Simulation summary

Q: What does r²SCAN on r²SCAN+rVV10 geometries give for a free-standing (100) film of 7 cation layers cut from rock salt (Fm-3m) MgO (3×3 cell, bare, doped with 1 Ba for Mg per 79 Å² cell, dopants in the second cation layer) (remark: the same calculation in r2SCAN+rVV10 missed its lab check)?
A: The Ba segregation energy relative to the film center, negative if favourable is -0.483 eV per Ba.

Task: estimate the LDA on r²SCAN+rVV10 geometries result for a freestanding ZrO<sub>2</sub> membrane with (101) faces and 6 cation layers, derived from the tetragonal P42/nmc polymorph (indexed on a 3.6 × 3.6 × 5.2 Å cell, bare, doped with 1 Ba for Zr and 1 O vacancy per 45 Å² cell, dopants in the second cation layer) (remark: the same calculation in r2SCAN+rVV10 missed its lab check; includes the doped film's leaving its phase with the dopants in the middle).
Answer: Ba segregation energy relative to the film center, negative if favourable -0.652 eV per Ba